Simulation summary

## GeO2 (#5)
r²SCAN results
mean atoms-in-molecules (AIM) charge on Ge: 2.55 e
mean atoms-in-molecules (AIM) charge on O: -1.28 e

## MgRuSi2 (#63)
r²SCAN results
mean atoms-in-molecules (AIM) charge on Mg: 1.61 e
mean atoms-in-molecules (AIM) charge on Ru: -1.39 e
mean atoms-in-molecules (AIM) charge on Si: -0.11 e

## PtS2Se4Ta2 (#12)
r2SCAN+rVV10 results
mean atoms-in-molecules (AIM) charge on Pt: -0.05 e
mean atoms-in-molecules (AIM) charge on Ta: 1.95 e
mean atoms-in-molecules (AIM) charge on Se: -0.52 e
mean atoms-in-molecules (AIM) charge on S: -0.88 e

## Au6Ca3CuGe4 (#44)
r²SCAN results
mean atoms-in-molecules (AIM) charge on Ca: 1.44 e
mean atoms-in-molecules (AIM) charge on Cu: 0.20 e
mean atoms-in-molecules (AIM) charge on Au: -0.68 e
mean atoms-in-molecules (AIM) charge on Ge: -0.10 e